Computed values

At the rev-vdW-DF2 level, the C6H6/MoSi2(110) adlayer (tetragonal, Mo/Si-terminated substrate) (1.61 nm² cell) shows a work function (0.6 per nm²) of 4.13 eV, a mean Bader charge per adsorbate (0.6 per nm²) of -0.05 e, a work function (1.2 per nm²) of 3.92 eV, a mean Bader charge per adsorbate (1.2 per nm²) of -0.07 e, a work function (1.9 per nm²) of 3.79 eV and a mean Bader charge per adsorbate (1.9 per nm²) of -0.09 e.
At the r²SCAN+rVV10 level, a 6-atom Al cluster on Ru(0001), with a full layer of H in fcc hollows (unreacted with the surface) (remark: this method missed its lab check; a larger cell may hold a lower, longer shape; rests on an intact structure that is metastable against reacting with the surface) shows an energy of the heaped or upright form less the flat-lying form of 0.44 eV.